Computed values

GGA-PBEsol gives thorium monotelluride (ThTe) (Pm-3m) a ΔHf of -1.15 eV/atom.

rev-vdW-DF2 predicts that Sr2TlN (Cmcm) has a ΔHf of -0.61 eV/atom.

GGA-PBEsol predicts that HoCuSnCl6 (R3) has a ΔHf of -1.45 eV/atom.

r²SCAN gives Cs2Al2As2O7 (Imm2) a ΔHf of -2.31 eV/atom.

r²SCAN predicts that Pd3InH (Pm-3m) has a ΔHf of -0.47 eV/atom.

r²SCAN predicts that Rb2Zn(N3)4 (Pca2_1) has a ΔHf of 0.07 eV/atom.

r²SCAN+rVV10 predicts that In3SCl (R3c) has a ΔHf of -0.41 eV/atom.

LAK gives CaMg2SbN (P4/mmm) a ΔHf of -0.75 eV/atom.

r²SCAN+rVV10 predicts that RbNaBe2F6 (P1) has a ΔHf of -3.36 eV/atom.

GGA-PBEsol gives Sr4Cu3Ga (P-6m2) a ΔHf of -0.15 eV/atom.

r²SCAN gives LiCoAl2 (Fm-3m) a ΔHf of -0.31 eV/atom.

r²SCAN predicts that Pr2MgPd4Ag2 (C2/m) has a ΔHf of -0.56 eV/atom.

r²SCAN gives NaCaVO4 (Cmcm) a ΔHf of -2.84 eV/atom.

r²SCAN predicts that BaCa3Pd (Pm-3m) has a ΔHf of -0.32 eV/atom.

r²SCAN gives LiYSe2 (Cm) a ΔHf of -1.95 eV/atom.

r²SCAN+rVV10 gives LuSbO3 (R3m) a ΔHf of -2.62 eV/atom.